Compound & Symmetry & Case & Theory & Remark & Result \\
\hline
Hf$_{3}$Sn & No. 194 & - & optB88-vdW & - & density of states N(E) averaged over approximately E$_{F}$ ± 0.2 eV 0.782 states/eV per atom \\
HfZr$_{2}$S$_{4}$Se$_{2}$ & No. 8 & - & DFT-LDA & - & mixing enthalpy with respect to P31m Hf$_{3}$S$_{4}$Se$_{2}$ and P31m Zr$_{3}$S$_{4}$Se$_{2}$ 0.292 meV per atom \\
Sc$_{2}$CS & No. 160 & -1% biaxial strain in the (0001) plane & SevenNet-0 (machine-learned potential) & - & wavenumber of the lowest-lying optical phonon at the Brillouin zone centre (negative if imaginary) 184.1 cm⁻¹ \\
Ag$_{4}$Cu & No. 139 & - & HSE12 & - & calculated bandgap 0.00 eV \\
CdZn$_{3}$O$_{4}$ & No. 160 & - & Hartree-Fock & - & elastic stiffness c33 262.1 GPa; elastic stiffness c44 34.54 GPa; VRH Poisson's ratio 0.350; speed of sound (longitudinal, polycrystalline) 5.761 km s⁻¹; polycrystalline shear wave velocity 2.766 km s⁻¹; Debye temperature from elastic constants 391.5 K \\
BeCN$_{2}$ & No. 122 & at 12 GPa & r2SCAN meta-GGA & - & unit-cell edge length a 7.278 Å; c 5.087 Å; mass per unit volume 2.417 g/cm^3; mean NN distance 1.328 Å; min. C–1NN distance 1.215 Å; largest C–ligand distance in the first coordination shell 1.215 Å \\
Y2LiSi2 & P4/mbm & - & AM05 & - & average volume per atom 20.8 Å3/atom \\
CsScS2 & P-3m1 & - & HSE06 hybrid DFT & - & calculated minimum vertical band gap 2.948 eV \\
delta-Al$_{3}$Ni$_{2}$ & - & -2% uniaxial strain along [11-20] & MEAM (force field) & - & strain energy 2.880 meV per atom; uniaxial stress (tension positive) -3.304 GPa \\
ScSbF$_{6}$ & No. 12 & - & SevenNet-0 (machine-learned potential) & without LO-TO splitting & highest Γ-point phonon frequency 529 cm⁻¹ \\
Sr$_{2}$AlAsO$_{6}$ & No. 225 & -1% uniaxial strain along [111] & PET-OMat-S (machine-learned potential) & - & average volume per atom 11.1 Å3/atom \\
CaZrP$_{2}$O$_{8}$ & No. 12 & - & DFT-LDA & doubtful: it includes the strain energy of another functional's geometry & formation energy from the elements -3.10 eV atom⁻¹ \\
LiCd$_{2}$GaS$_{4}$ & No. 121 & - & r2SCAN+D4 & - & static k value 8.2 \\
CuHg$_{2}$GaS$_{4}$ & No. 82 & - & r2SCAN meta-GGA & - & average volume per atom 22.0 Å3/atom \\
HfTi$_{2}$SiC$_{4}$ & No. 156 & - & PET-OMat-S (machine-learned potential) & without LO-TO splitting & highest Γ-point phonon frequency 795 cm⁻¹ \\
TiNb$_{2}$N & No. 129 & - & DFT-LDA & - & density of states N(E) averaged over approximately E$_{F}$ ± 0.2 eV 0.722 states/eV per atom \\
V3MoSi2 & Cmmm & - & RPA@r2SCAN & - & formation energy from the elements -0.30 eV atom⁻¹ \\
RbBaAs & No. 129 & on the lattice of RbBaSb & HSE06 hybrid DFT & - & calculated bandgap 0.97 eV \\
2H-cuprous aluminate & - & +1.6% biaxial strain in the (10-10) plane & r2SCAN meta-GGA & - & calculated minimum vertical band gap 2.798 eV \\
Ta$_{8}$Ga & No. 139 & - & r2SCAN meta-GGA & - & mass per unit volume 15.78 g/cm^3; mean NN distance 2.832 Å; unit-cell edge length a 9.644 Å; c 3.433 Å; mean distance d$_{avg}$ of the 8 nearest atoms from the Ga site 2.827 Å \\
Ba$_{2}$AuO$_{2}$Br & No. 166 & - & DFT (PBEsol) & - & formation energy from the elements -2.09 eV atom⁻¹ \\
MnCo$_{3}$ & No. 166 & - & DFT (PBEsol) & doubtful & average volume per atom 10.2 Å3/atom \\
ScPO4 & P2/c & - & r2SCAN meta-GGA & - & wavenumber of the lowest-lying optical phonon at the Brillouin zone centre (negative if imaginary) 161.4 cm⁻¹; average ε$_{∞}$ 4.105; isotropically averaged refractive index n(λ → ∞) 2.026 \\
PtAg2In & I-4m2 & - & mBEEF & - & formation energy from the elements -0.19 eV atom⁻¹ \\